| formula | symmetry | case | theory | theoretical smallest direct gap [eV] |
|---|---|---|---|---|
| Mo4S5SeTe2 | Cm | (100) in-plane biaxial strain of +1.5% | PBE0@PBE | 1.710 |
| ScF3 | Pm-3m | - | HSEsol | 9.085 |
| Ba3MgP2O | P4/mmm | - | DFT (PBE) | 0.648 |
| Al2AsP | P-4m2 | -1% [110] uniaxial strain | hybrid DFT (HSE06) | 2.220 |